First-principles data

[HSE06] α-quartz SiO2 [P3221], Mg on Si's site next to interstitial H, net spin 1 μB at charge -2 and 0 μB at charge -3 (remark: one charge is never the lowest (negative U); the pair isn't bound at some charges; an unsure charge correction; one vibration describes it poorly; such values missed their lab check): Huang–Rhys S of the final charge state -2 after a vertical transition at the geometry of charge state -3 = 81, effective phonon energy at charge -2, -2/-3 configuration coordinate = 33 meV, Huang–Rhys S of the final charge state -3 after a vertical transition at the geometry of charge state -2 = 47, effective phonon energy at charge -3, -2/-3 configuration coordinate = 64 meV, emission bandwidth at 0 K for hole capture by a center of charge -3 = 0.58 eV